single-layer ZrS2 on a NbS2 electrode / r²SCAN+rVV10 / unrelaxed work of separation: 0.259 J/m² / spacing: 3.24 Å / work function of the contact: 6.29 eV / change of vacuum level on adding the sheet: -0.0967 eV
monolayer WSe2 on Pt3Sn(111) / r²SCAN+rVV10 / unrelaxed work of separation: 0.782 J/m² / spacing: 2.77 Å / work function of the contact: 5.25 eV / change of vacuum level on adding the sheet: -0.787 eV
single-layer Sb2Te3 on a Sb(01-12) electrode / r²SCAN+rVV10 / unrelaxed work of separation: 0.364 J/m² / spacing: 3.46 Å / work function of the contact: 4.23 eV / change of vacuum level on adding the sheet: 0.0663 eV
monolayer WSSe (S side down) on Mo(110) / r²SCAN+rVV10 / unrelaxed work of separation: 1.59 J/m² / spacing: 2.38 Å / work function of the contact: 4.68 eV / change of vacuum level on adding the sheet: -0.788 eV